First-principles data

Crystal & Space group & Method & Remark & Enthalpy of mixing ΔH$_{mix}$ from the P2/m end members Na$_{2}$LaSbTe$_{4}$ and Na$_{2}$LaSbS$_{4}$ [meV/atom] \\
\hline
Na2LaSbTeS3 & Pm & r2SCAN+D3(BJ)-ATM & doubtful: the cell and its end members may not have kept one structure & 2.670 \\
Na2LaSbTe2S2 & P2/m & r2SCAN & doubtful: the cell and its end members may not have kept one structure & 23.92 \\